First-principles data

Q: What does hybrid DFT (HSE06) give for La₃GdW₆O₂₃S [P1, No. 1]?
A: The calculated Eg is 3.78 eV.

Task: estimate the r2SCAN+U result for CuBe3AlO5 [P63mc].
Answer: average volume per atom 8.0 A^3/atom

Q: What does r2SCAN+rVV10 give for Cs₆Ta₅NbBrF₃₅ [P1, No. 1]?
A: The depth of the hole polaron level is 3.34 eV and the self-trapped hole (STH) binding energy is 1.67 eV.

Q: What does a learned potential, on slabs that it relaxed and DFT didn't give for NaLi₅Cu₃Sn₃ [P3m1, No. 156]?
A: The area-weighted surface energy of the Wulff shape (MLIP-relaxed slabs, no DFT relaxation) is 0.43 J/m2, the area fraction of the dominant facet family in the Wulff shape (MLIP-relaxed slabs, no DFT relaxation) is 64 %, the flatness of the Wulff polyhedron based on surface slabs relaxed only with a machine-learned force field is 3.33, the elongation of the Wulff construction from slabs optimized with a machine learning interatomic potential but not with DFT is 1 and the sphericity of the equilibrium crystal shape from slabs relaxed with a machine-learning potential rather than DFT is 0.70.

Task: estimate the DFT (r2SCAN) result for the LaNi₂SbP (100) surface [P4/nmm, No. 129] (non-spin-polarized).
Answer: WF 3.90 eV

Q: What does DFT (r2SCAN) give for Sr2AgReO6 [P21/c]?
A: The elastic shear modulus is 30 GPa and the Young's modulus is 81 GPa.

Task: estimate the DFT (r2SCAN) result for GeSi₁₁C₁₂ [P31m, No. 157].
Answer: magnetic moment per atom 0.00 μ_B/atom

Q: What does DFT (r2SCAN) give for the V₄Au₂C₃ (001) surface [C2/m, No. 12]?
A: The WF is 4.95 eV.